Simulation summary

Task: estimate the r2SCAN result for Na$_2$BaSi$_2$O$_6$ (space group P2$_1$).
Answer: highest polar LO phonon frequency 1100 cm⁻¹

Task: estimate the r2SCAN and HSE06 result for Li$_4$NpO$_5$ (space group I4/m).
Answer: highest polar LO phonon frequency 774 cm⁻¹

Q: What does r2SCAN and r2SCAN+rVV10 give for K$_2$Sn$_2$S$_5$ (space group C2/c)?
A: The highest polar LO phonon frequency is 364 cm⁻¹.

Q: What does r2SCAN give for Mg$_3$ZnO$_4$ (space group P4/mmm)?
A: The highest polar LO phonon frequency is 694 cm⁻¹.

Q: What does r2SCAN and HSE06 give for Ag$_2$PdF$_5$ (space group Immm)?
A: The highest polar LO phonon frequency is 568 cm⁻¹.

Task: estimate the r2SCAN result for PbSn(PO$_4$)$_2$ (space group P2$_1$/c).
Answer: highest polar LO phonon frequency 1198 cm⁻¹

Task: estimate the r2SCAN result for AgAuF$_6$ (space group R-3).
Answer: highest polar LO phonon frequency 590 cm⁻¹

Q: What does r2SCAN and r2SCAN+rVV10 give for Ag$_6$TaNbS$_8$ (space group P-4m2)?
A: The highest polar LO phonon frequency is 395 cm⁻¹.

Q: What does r2SCAN give for NaPr2(SO4)2F3 (space group C2/c)?
A: The highest polar LO phonon frequency is 1240 cm⁻¹.

Task: estimate the r2SCAN and r2SCAN+rVV10 result for C$_4$H$_{14}$Cl$_2$NO$_8$Sm (space group P2$_1$).
Answer: highest polar LO phonon frequency 3597 cm⁻¹

Q: What does r2SCAN and r2SCAN+rVV10 give for Mg3Si4O10(OH)2 (space group P-1)?
A: The highest polar LO phonon frequency is 3823 cm⁻¹.

Task: estimate the r2SCAN and r2SCAN+rVV10 result for AgScP$_2$Se$_6$ (space group P-31c).
Answer: highest polar LO phonon frequency 453 cm⁻¹